DFT results

Task: estimate the LAK ΔSCF on r²SCAN geometries result for an O atom (of a hydroxyl; neighbours Zn at 1.99 Å (which has 4 O), Zn at 2.07 Å (4 O), Zn at 2.08 Å (5 O); H at 0.988 Å; 0.99 Å from the defect) at interstitial H (charge -1; as a hydroxyl; nearest metals Zn at 2.3 Å, Zn at 2.6 Å, Zn at 2.6 Å, In at 2.7 Å and Zn at 2.9 Å) in amorphous InGaZnO4 cooled from the melt at 3 K/ps (remark: a learned potential made the glass; metals trap two of the electrons, and in HSE06 such forms are almost never as stable as charge +1; includes a lasting rearrangement of the glass; without the cell's charged background, about 0.2 eV higher per unit of positive charge).
Answer: core-level O 1s binding-energy shift (relative to its element's mean in the defect-free film) 1.84 eV

Task: estimate the HSE06 ΔSCF on r²SCAN geometries result for an O atom (of a hydroxyl; neighbours Zn at 2.02 Å (which has 4 O), Zn at 2.11 Å (5 O), Zn at 2.12 Å (4 O); H at 0.968 Å; 0.97 Å from the defect) at interstitial H (charge +1; as a hydroxyl; nearest metals Zn at 2.3 Å, Zn at 2.4 Å, Zn at 2.5 Å, Zn at 2.7 Å and Zn at 2.7 Å) in amorphous Ga-Zn oxide (Ga:Zn = 1:5) (remark: a learned potential made the glass; includes a lasting rearrangement of the glass; without the cell's charged background, about 0.2 eV higher per unit of positive charge).
Answer: core-level O 1s binding-energy shift (relative to its element's mean in the defect-free film) 1.29 eV

Task: estimate the HSE06 ΔSCF result for an O atom (bonded to 1 Si at 1.59 Å and 1 Ga at 1.79 Å with an angle of 121°; 0.7 Å into the amorphous SiO2 from the interface) in a stack of SiO2 on (1-100) GaN (remark: atoms' shifts narrowly missed their lab check; one small model of the interface).
Answer: core-level O 1s binding-energy shift (relative to the mean line inside the amorphous SiO2) -1.38 eV

Q: What does HSE06 ΔSCF on r²SCAN geometries give for an O atom (of a hydroxyl; neighbours Zn at 2.12 Å (which has 4 O), In at 2.22 Å (6 O), In at 2.38 Å (4 O); H at 0.975 Å; 0.98 Å from the defect) at interstitial H (charge -1; as a hydroxyl; nearest metals Zn at 2.7 Å, Ga at 2.7 Å, Zn at 2.7 Å, In at 2.8 Å and In at 3.0 Å) in non-crystalline In–Ga–Zn oxide with [In]:[Ga]:[Zn] = 4:2:3 (remark: a learned potential made the glass; metals trap two of the electrons, and in HSE06 such forms are almost never as stable as charge +1; includes a lasting rearrangement of the glass; without the cell's charged background, about 0.2 eV higher per unit of positive charge)?
A: The core-level O 1s binding-energy shift (relative to its element's mean in the defect-free film) is 0.73 eV.

Task: estimate the r²SCAN ΔSCF on HSE06 geometries result for an O atom (bonded to 2 Si at 1.63 to 1.65 Å with an angle of 132°; 3.3 Å from the defect's centre; 1.7 Å into the amorphous SiO2 from the interface) at an O vacancy (charge 0; 0.4 Å into the Si from the interface) in a stack of atomistic model 3 of SiO2 on the (001) surface of silicon (remark: atoms' shifts narrowly missed their lab check; one small model of the interface).
Answer: core-level O 1s binding-energy shift (relative to the mean line inside the amorphous SiO2 without the defect) -0.75 eV

Q: What does r²SCAN ΔSCF on r²SCAN+rVV10 geometries give for an O atom (bonded to C, and to 2 Hf of the surface) of intact adsorbed MeCHO on a-HfO2 with OH coverage of 6.7 nm⁻² (coverage 0.84 per nm²) (remark: not checked against measurements; one small patch, and a learned potential made the glass; a bond of the surface opens)?
A: The core-level O 1s binding-energy shift (relative to O bonded to C in gaseous MeCHO) is -2.53 eV, the initial-state part of the O 1s shift (relative to O bonded to C in gaseous MeCHO) is -0.35 eV and the final-state (screening) part of the O 1s shift (relative to O bonded to C in gaseous MeCHO) is -2.18 eV.

Task: estimate the r²SCAN ΔSCF result for an O atom (neighbours Ga at 1.81 Å (which has 4 O), In at 2.15 Å (6 O), In at 2.16 Å (4 O); 2.86 Å from the defect) at an O vacancy holding one H (charge -1; as H on metal; the missing O was bonded to 2 In, 1 Ga and 1 Zn; nearest metals Ga at 2.1 Å, In at 2.1 Å, Zn at 2.4 Å, In at 2.5 Å and In at 3.6 Å) in non-crystalline In–Ga–Zn oxide with [In]:[Ga]:[Zn] = 3:2:1 (remark: not checked against measurements; a learned potential made the glass; metals trap two of the electrons, and in HSE06 such forms are almost never as stable as charge +1; includes a lasting rearrangement of the glass; without the cell's charged background, about 0.2 eV higher per unit of positive charge).
Answer: core-level O 1s binding-energy shift (relative to its element's mean in the defect-free film) -0.54 eV

Task: estimate the r²SCAN ΔSCF result for a pair made of a vacant N site and an O substitutional on N in AlN (charge 0, atom: O with 4 Al at 1.83 to 2.10 Å, part of the defect) (remark: such values missed their lab check).
Answer: core-level O 1s binding-energy shift (relative to O on N's site at charge +1) -1.55 eV, initial-state part of the O 1s shift (relative to O on N's site at charge +1) -1.31 eV and final-state (screening) part of the O 1s shift (relative to O on N's site at charge +1) -0.24 eV

Q: What does PBEsol ΔSCF on HSE06 geometries give for an O atom (bonded to 2 Al at 1.78 to 1.90 Å and 1 In at 2.05 Å; 4.7 Å from the defect's centre; 1.4 Å into the amorphous Al2O3 from the interface) at an O vacancy (charge 0; 4.5 Å into the amorphous Al2O3 from the interface) in a stack of Al2O3 on cation-terminated In0.5Ga0.5As(001) (remark: atoms' shifts narrowly missed their lab check; one small model of the interface; the alloy is an ordered stand-in)?
A: The core-level O 1s binding-energy shift (relative to the same atom without the defect) is -0.02 eV, the initial-state part of the O 1s shift (relative to the same atom without the defect) is 0.00 eV and the final-state (screening) part of the O 1s shift (relative to the same atom without the defect) is -0.02 eV.

Task: estimate the PBEsol ΔSCF on r²SCAN+rVV10 geometries result for an O atom (in a molecule with no bond to the surface; bonded to C; accepting 2 H bonds from O) of intact adsorbed MeCHO on α-cristobalite SiO2(101) with 4.9 single silanols per nm² (coverage 0.61 per nm²) (remark: not checked against measurements; at best metastable, as a reacted form is lower; less sure, as electrons probably drifted into a level that the hole pulls down).
Answer: core-level O 1s binding-energy shift (relative to O bonded to C in gaseous MeCHO) 0.39 eV

Task: estimate the PBEsol ΔSCF on r²SCAN+rVV10 geometries result for an O atom (in C5H9O2; bonded to C, and to Si of the surface; accepting an H bond from O) of reacted acetylacetone (enol) (turned into C5H9O2 (with H from the slab, on Si)) on Si(111) slab with every first-layer Si singly terminated by H (coverage 0.87 per nm²) (remark: not checked against measurements; other products may be lower).
Answer: core-level O 1s binding-energy shift (relative to O bonded to C in gaseous Hacac) -0.87 eV

Task: estimate the PBEsol ΔSCF on HSE06 geometries result for an O atom (bonded to 1 Si at 1.67 Å and 2 Al at 1.80 to 2.25 Å; 0.4 Å into the amorphous Al2O3 from the interface) in a stack of amorphous Al2O3/amorphous Si3N4 heterostructure (remark: atoms' shifts narrowly missed their lab check; one small model of the interface).
Answer: core-level O 1s binding-energy shift (relative to the mean line inside the amorphous Al2O3) -0.52 eV, initial-state part of the O 1s shift (relative to the mean line inside the amorphous Al2O3) -0.16 eV and final-state (screening) part of the O 1s shift (relative to the mean line inside the amorphous Al2O3) -0.36 eV

Q: What does HSE06 ΔSCF on r²SCAN geometries give for an O atom (neighbours Zn at 2.06 Å (which has 4 O), Zn at 2.07 Å (5 O), In at 2.07 Å (5 O), In at 2.19 Å (5 O); 2.52 Å from the defect) at an O vacancy (charge +2; the missing O was bonded to 3 In and 1 Zn; nearest metals Zn at 2.1 Å, In at 2.4 Å, In at 2.6 Å, In at 2.7 Å and Zn at 2.8 Å) in non-crystalline In-Zn oxide of metal composition In:Zn = 1:1 (remark: not checked against measurements; a learned potential made the glass; without the cell's charged background, about 0.2 eV higher per unit of positive charge)?
A: The core-level O 1s binding-energy shift (relative to its element's mean in the defect-free film) is 0.33 eV.

Task: estimate the r²SCAN ΔSCF result for Sb on Al's site in alpha-Al2O3 [R-3c] (charge 0, atom: O with 3 Al at 1.86 to 1.98 Å and 1 Sb at 2.25 Å, 2.2 Å from the defect) (remark: such values missed their lab check).
Answer: core-level O 1s binding-energy shift (relative to the perfect crystal) -0.30 eV, initial-state part of the O 1s shift (relative to the perfect crystal) 0.17 eV and final-state (screening) part of the O 1s shift (relative to the perfect crystal) -0.47 eV

Q: What does HSE06 ΔSCF on r²SCAN geometries give for an O atom (neighbours Ga at 1.88 Å (which has 3 O), Ga at 1.96 Å (4 O), In at 2.24 Å (6 O), In at 2.43 Å (6 O); 2.19 Å from the defect) at an O vacancy holding one H (charge +1; as H on metal; the missing O was bonded to 2 Ga and 1 Zn; nearest metals Ga at 1.7 Å, Zn at 1.9 Å, Ga at 2.1 Å, Ga at 2.9 Å and In at 3.5 Å) in non-crystalline In–Ga–Zn oxide with [In]:[Ga]:[Zn] = 1:3:2 (remark: not checked against measurements; a learned potential made the glass; without the cell's charged background, about 0.2 eV higher per unit of positive charge)?
A: The core-level O 1s binding-energy shift (relative to its element's mean in the defect-free film) is 0.60 eV.

Task: estimate the HSE06 ΔSCF on r²SCAN geometries result for a pair made of a Sn substitutional on Zn and a F substitutional on O in ZnO (charge +1, atom: O with 3 Zn at 1.99 to 2.03 Å and 1 Sn at 2.09 Å, 2.1 Å from the defect) (remark: such values missed their lab check).
Answer: core-level O 1s binding-energy shift (relative to the perfect crystal) 0.62 eV

Q: What does HSE06 ΔSCF give for an added O atom (bonded to 3 Hf at 2.02 to 2.24 Å; 0.8 Å into the amorphous HfO2 from the SiO2/HfO2 interface nearest the channel's lower face) at interstitial O (charge -2; 0.8 Å into the amorphous HfO2 from the SiO2/HfO2 interface nearest the channel's lower face) in a stack of HfO2 on Si(110) with an interfacial SiO2 layer (remark: atoms' shifts narrowly missed their lab check; one small model of the interface; includes a wider rearrangement of the stack; includes this model's interface dipole)?
A: The core-level O 1s binding-energy shift (relative to the mean line inside the amorphous SiO2 on the channel's upper face without the defect) is -2.27 eV.